Calculations on Pt2PdSi (space group Fmmm) with r2SCAN meta-GGA yield a crystal density of 15.01 g/cm³, an average nearest-neighbor distance of 2.489 Å, a cell parameter a of 7.669 Å, a length of lattice vector b of 7.674 Å, a c lattice constant of 7.889 Å and an average nearest-neighbor distance at the 12-coordinate Si site of 2.755 Å.
With DFT (PBEsol), we obtain for Os2O5 (space group C2/m) a crystal density of 8.488 g/cm³, an average nearest-neighbor distance of 1.894 Å, a cell parameter a of 9.498 Å, a length of lattice vector b of 3.868 Å, a c lattice constant of 6.076 Å and a conventional unit-cell parameter β of 126.2 degrees.
With r2SCAN meta-GGA, we obtain for RhPt5 (space group C2/m) a crystal density of 19.85 g/cm³, an average nearest-neighbor distance of 2.744 Å, a cell parameter a of 9.172 Å, a length of lattice vector b of 2.770 Å, a c lattice constant of 7.846 Å and a conventional unit-cell parameter β of 115.2 degrees.
With DFT (PBEsol), we obtain for SbTeS (space group C2/m) a crystal density of 5.139 g/cm³, an average nearest-neighbor distance of 2.566 Å, a cell parameter a of 16.12 Å, a length of lattice vector b of 4.113 Å, a c lattice constant of 5.871 Å and a conventional unit-cell parameter β of 110.9 degrees.